First-principles data

HfSiO4 (I4_1/amd), Cu-for-Hf substitution, charge +1, spin 2, about C1 symmetry, nucleus: O with 1 Si at 1.67 Å and 1 Hf at 2.15 Å, 2.94 Å from the atom with the most spin by DD-PBE0 on HSE06 geometries (remark: a lower, rearranged state exists) => isotropic ¹⁷O HFCC -12.6 MHz, anisotropic ¹⁷O hyperfine coupling constant b (A∥ = a + 2b) -29.8 MHz, ¹⁷O quadrupole coupling constant -12.9 MHz, atomic spin population (Voronoi partitioning) 0.760 electrons
β-Ga2O3 (C2/m), N-for-O substitution neighboring a S-for-O substitution, charge 0, spin 1/2, on the O site with 3 Ga at a mean 1.91 Å and the O site with 3 Ga at a mean 1.87 Å, about C1 symmetry, nucleus: O with 3 Ga at 1.84 to 1.94 Å, 3.03 Å from the atom with the most spin by r2SCAN on HSE06 geometries (remark: this charge is never the stable one; in a test radical the isotropic part was over 25% off the all-electron value) => isotropic ¹⁷O HFCC -2.72 MHz, anisotropic ¹⁷O hyperfine coupling constant b (A∥ = a + 2b) -3.61 MHz
monoclinic ZrO2, Sn-for-Zr substitution, charge -1, spin 1/2, about C1 symmetry, nucleus: O with 2 Zr at 2.01 to 2.12 Å and 1 Sn at 2.07 Å, 2.07 Å from the atom with the most spin by PBEsol on HSE06 geometries (remark: this charge is never the stable one) => isotropic ¹⁷O HFCC -55.0 MHz, anisotropic ¹⁷O hyperfine coupling constant b (A∥ = a + 2b) -8.86 MHz, ¹⁷O quadrupole coupling constant -2.08 MHz, atomic spin population (Voronoi partitioning) 0.062 electrons
monoclinic HfO2, N-for-O substitution neighboring a Sc-for-Hf substitution, charge +1, spin 1/2, on the O site with 3 Hf at a mean 2.08 Å, about C1 symmetry, nucleus: O with 3 Hf at 2.05 to 2.11 Å, 2.72 Å from the atom with the most spin by HSE06 => isotropic ¹⁷O HFCC -9.18 MHz, anisotropic ¹⁷O hyperfine coupling constant b (A∥ = a + 2b) -4.81 MHz, ¹⁷O quadrupole coupling constant -0.93 MHz, asymmetry parameter η 0.40, atomic spin population (Voronoi partitioning) 0.027 electrons, PAW-sphere s spin population of the atom 0.001 electrons
B1 MgO, B-for-Mg substitution neighboring a Sc-for-Mg substitution, charge -1, spin 1/2, about Cs symmetry, nucleus: O with 1 B at 1.37 Å and 5 Mg at 2.05 to 2.41 Å, 1.37 Å from the atom with the most spin by PBEsol on HSE06 geometries => isotropic ¹⁷O HFCC -1.64 MHz, anisotropic ¹⁷O hyperfine coupling constant b (A∥ = a + 2b) -11.9 MHz, ¹⁷O quadrupole coupling constant 2.50 MHz, atomic spin population (Voronoi partitioning) 0.064 electrons
HfZrO4 (Pc), N-for-O substitution neighboring a Si-for-Hf substitution, polar orthorhombic phase, Hf and Zr in alternate (001) planes, charge 0, spin 1/2, on the O site with 2 Hf and 1 Zr at a mean 2.11 Å, about C1 symmetry, nucleus: O with 2 Zr at 2.01 to 2.15 Å and 1 Hf at 2.17 Å, 2.91 Å from the atom with the most spin by r2SCAN on HSE06 geometries (remark: this charge is never the stable one; in a test radical the isotropic part was over 25% off the all-electron value) => isotropic ¹⁷O HFCC -6.81 MHz, anisotropic ¹⁷O hyperfine coupling constant b (A∥ = a + 2b) -2.94 MHz
alpha-Al2O3 (R-3c), C-for-Al substitution neighboring a La-for-Al substitution, charge +2, spin 1/2, about C1 symmetry, nucleus: O with 3 Al at 1.79 to 1.98 Å, 2.08 Å from the atom with the most spin by DD-PBE0 on HSE06 geometries => isotropic ¹⁷O HFCC -96.4 MHz, anisotropic ¹⁷O hyperfine coupling constant b (A∥ = a + 2b) -60.7 MHz, atomic spin population (Voronoi partitioning) 0.364 electrons
zircon-type ZrSiO4, La-for-Zr substitution neighboring an O vacancy, charge -2, spin 1/2, about Cs symmetry, nucleus: O with 1 Si at 1.72 Å and 2 Zr at 2.08 to 2.21 Å, 4.37 Å from the atom with the most spin, mean of 2 alike by r2SCAN on HSE06 geometries (remark: in a test radical the isotropic part was over 25% off the all-electron value) => isotropic ¹⁷O HFCC -21.6 MHz, anisotropic ¹⁷O hyperfine coupling constant b (A∥ = a + 2b) -1.74 MHz
wurtzite ZnO, Mo-for-Zn substitution, charge +3, spin 1/2, about Cs symmetry, nucleus: O with 1 Mo at 1.96 Å and 3 Zn at 2.09 to 2.13 Å, 1.96 Å from the atom with the most spin by r2SCAN on HSE06 geometries (remark: in a test radical the isotropic part was over 25% off the all-electron value) => isotropic ¹⁷O HFCC -7.97 MHz, anisotropic ¹⁷O hyperfine coupling constant b (A∥ = a + 2b) -9.84 MHz
rutile GeO2, Ru-for-Ge substitution, charge +1, spin 3/2, about D2h symmetry, nucleus: O with 2 Ge at 1.89 Å and 1 Ru at 1.94 Å, 1.94 Å from the atom with the most spin, mean of 2 alike by PBEsol on HSE06 geometries (remark: not a gapped ground state in this method) => isotropic ¹⁷O HFCC -0.04 MHz, anisotropic ¹⁷O hyperfine coupling constant b (A∥ = a + 2b) -4.22 MHz, ¹⁷O quadrupole coupling constant 6.80 MHz, atomic spin population (Voronoi partitioning) 0.103 electrons
alpha-quartz SiO2 (P3221), C on O's site next to interstitial Li, charge 0, spin 1/2, about C1 symmetry, nucleus: O with 2 Si at 1.61 to 1.62 Å, 2.81 Å from the atom with the most spin by r2SCAN on HSE06 geometries (remark: in a test radical the isotropic part was over 25% off the all-electron value) => isotropic ¹⁷O HFCC -11.3 MHz, anisotropic ¹⁷O hyperfine coupling constant b (A∥ = a + 2b) -4.48 MHz
hexagonal La2O3, Y-for-La substitution neighboring interstitial O, charge -1, spin 1/2, about Cs symmetry, nucleus: O with 1 O at 2.09 Å, 1 Y at 2.17 Å and 2 La at 2.39 Å, part of the defect and with the most spin by PBEsol on HSE06 geometries (remark: this charge is never the stable one) => isotropic ¹⁷O HFCC -67.0 MHz, anisotropic ¹⁷O hyperfine coupling constant b (A∥ = a + 2b) -74.4 MHz, ¹⁷O quadrupole coupling constant -7.67 MHz, atomic spin population (Voronoi partitioning) 0.487 electrons
cubic Y2O3, F-for-O substitution neighboring an O vacancy, charge 0, spin 1/2, about C1 symmetry, nucleus: O with 4 Y at 2.22 to 2.32 Å, 4.41 Å from the atom with the most spin by PBEsol on HSE06 geometries => isotropic ¹⁷O HFCC -7.19 MHz, anisotropic ¹⁷O hyperfine coupling constant b (A∥ = a + 2b) -1.49 MHz, ¹⁷O quadrupole coupling constant -0.71 MHz, atomic spin population (Voronoi partitioning) 0.028 electrons